formula, case, functional, remark, hole drift mobility in the photodiode [cm²/Vs]
2H-zinc sulfide, "wavelength: 355, thickness: 2000, diameter: 50, bias: 3, gap: HSE06, bands: semilocal, hole mobility: 280", a device simulation on DFT inputs, with an input set by hand, 280.0